First-principles data

Compound & Symmetry & Method & Resistivity × MFP, worst axis [×10⁻¹⁶ Ω m²] \\
\hline
Y2Pt3AuSn4 & P-4m2 & r2SCAN meta-GGA & 15.9 \\
BaCu2Al & P63/mmc & r2SCAN meta-GGA & 48.7 \\
AgTeSe2 & P4/mmm & r2SCAN+rVV10 & 15.3 \\
CeRuSi2 & P21/m & r2SCAN meta-GGA & 37.8 \\